Computed values

According to MACE-MPA-0 (machine-learned potential), La2SeSn (P4/mmm, #123) has a G_Hill of 29.87 GPa, a VRH Young's modulus of 75.82 GPa, an elastic constant C11 of 85.23 GPa, an elastic constant C12 of 55.99 GPa, an elastic constant C13 of 18.99 GPa and an elastic constant C33 of 134.7 GPa.
At the PET-OMat-S (machine-learned potential) level, WMo3N4 (P3m1) shows a G_Hill of 58.75 GPa, a VRH Young's modulus of 164.2 GPa, an elastic constant C11 of 309.6 GPa, an elastic constant C12 of 206.8 GPa, an elastic constant C13 of 223.6 GPa and an elastic constant C33 of 597.8 GPa.
According to PET-OMat-S (machine-learned potential), CGaMn2 (C2/m, #12) has a G_Hill of 58.00 GPa, a VRH Young's modulus of 153.9 GPa, a Poisson's ratio νH in the Hill approximation of 0.327, a polycrystalline longitudinal sound velocity of 5.652 km/s, a polycrystalline shear wave velocity of 2.865 km/s and a Debye characteristic temperature from elastic data of 426.6 K.
According to DFT (PBEsol), MoNi6Zn (P4/mmm, #123) has a G_Hill of 107.7 GPa, a VRH Young's modulus of 278.9 GPa, an elastic constant C11 of 324.7 GPa, an elastic constant C12 of 177.3 GPa, an elastic constant C13 of 180.7 GPa and an elastic constant C33 of 308.1 GPa.
According to DFT (PBEsol), Mo2Nb4Ru3 (P-3m1, #164) has a G_Hill of 91.92 GPa, a VRH Young's modulus of 245.3 GPa, an elastic constant C11 of 370.2 GPa, an elastic constant C12 of 186.2 GPa, an elastic constant C13 of 188.8 GPa and an elastic constant C33 of 350.6 GPa.
At the MACE-MPA-0+D3(BJ) (machine-learned potential) level, GeHfO4 (I41/amd, #141) shows a G_Hill of 79.49 GPa, a VRH Young's modulus of 211.7 GPa, an elastic constant C11 of 363.2 GPa, an elastic constant C12 of 85.93 GPa, an elastic constant C13 of 142.3 GPa and an elastic constant C33 of 443.9 GPa.
According to PET-OMat-S (machine-learned potential), B4TiY (P6/mmm, #191) has a G_Hill of 200.1 GPa, a VRH Young's modulus of 444.9 GPa, an elastic constant C11 of 483.5 GPa, an elastic constant C12 of 35.16 GPa, an elastic constant C13 of 81.32 GPa and an elastic constant C33 of 361.0 GPa.
According to PET-OMat-S (machine-learned potential), LaNiPt (Imma, #74) has a G_Hill of 38.15 GPa, a VRH Young's modulus of 103.2 GPa, a Poisson's ratio νH in the Hill approximation of 0.352, a polycrystalline longitudinal sound velocity of 3.771 km/s, a polycrystalline shear wave velocity of 1.803 km/s and a Debye characteristic temperature from elastic data of 228.2 K.